With r2SCAN+rVV10, we obtain for Ba₂CaAu₃Bi₄ in P4̄m2 a resistivity times mean free path along worst axis of 250 ×10⁻¹⁶ Ω m². With r2SCAN meta-GGA, we obtain for LaIr₂Zn₄ in P4₂/mnm a unscreened plasma energy of free electrons of 4.58 eV, a least unscreened plasma energy over polarisations of 4.20 eV, a lowest plasmon of 12.38 eV, a sunlight absorbed by an opaque piece of 40 %, a daylight through a 10 nm film of 19 % and a width of hyperbolic range of 0.00 eV.